cubic TaNb$_{6}$Zn (space group Pm$\bar{3}$) by PBEsol => theoretical energy band gap 0.00 eV
AlSbO4 (space group Cmcm) by GW (G0W0 from HSE06) => theoretical minimum direct band gap 4.222 eV
InAl3P3N (space group P3m1) by HSE06 => volume per atom 18.9 Å³/atom
trigonal AlB$_{2}$P$_{3}$ (space group P3m1), uniaxial [0001] strain of -1.5% by HSE06 => theoretical minimum direct band gap 2.360 eV, E$_{strain}$ 3.335 meV atom⁻¹, uniaxial stress (+ tensile, − compressive) -4.960 GPa